Simulation summary

TASK gives tetragonal ordered Si0.5Ge0.5 (P4322) (+2.4% uniaxial strain along [001], other dimensions held) a calculated E_gap of 0.94 eV. In experiments on Si0.5Ge0.5 (alloy, amorphous), the optical gap is 1.43 eV (film, hydrogenated a-Si,Ge:H, about 50 at.% Ge, magnetron sputtered, Tauc plot).

PET-OMAD-S+D3(BJ) (machine-learned potential) predicts that MgCdHg2S4 (P3m1) has a compression modulus of 62 GPa.